First-principles data

formula; space group; case; functional; result
monoclinic CoNi7Si2Ge2; Pm; 15 GPa; PBEsol; density of states N(E) averaged over approximately E_F ± 0.4 eV 0.438 states/eV per atom
orthorhombic Ru3Pd3Al5Sn; Cmm2; under biaxial strain of +1% in the (001) plane; r²SCAN; "density of states N(E) averaged over approximately E_F ± 0.4 eV 0.221 states/eV per atom; strain energy E_s 2.948 meV atom⁻¹; average in-plane normal stress (+ tensile, − compressive) 3.326 GPa"